Calculated properties

According to RPBE on rescaled PBEsol geometries, a kink in a step parallel to the [011] direction on the (100) facet of Co (Fm-3m) (unreconstructed, from the vicinal (11 -2 1) surface with kinks 7.3 Å apart and terraces 9.0 Å wide) (remark: the same calculation in r2SCAN+rVV10 missed its lab check) has an E_kink of 173 meV, an estimated mean kink–kink distance for noninteracting thermal kinks at T = 25 °C of 100 nm, an estimated mean kink–kink distance for noninteracting thermal kinks at T = 200 °C of 8.9 nm and an estimated mean kink–kink distance for noninteracting thermal kinks at T = 400 °C of 2.7 nm.